Simulation summary

bixbyite indium sesquioxide, V_In–N_O, charge 0, spin 1, on the In site with 6 O at a mean 2.19 Å, about C1 symmetry, nucleus: In with 5 O at 2.09 to 2.18 Å, 3.47 Å from the atom with the most spin
functional: HSE
remark: the isotropic part lacks core polarization
¹¹⁵In HFC tensor principal value closest to zero: 6.53 MHz
¹¹⁵In A-tensor principal component (middle in magnitude): 7.22 MHz
¹¹⁵In hyperfine A-tensor eigenvalue with the largest absolute value: 15.6 MHz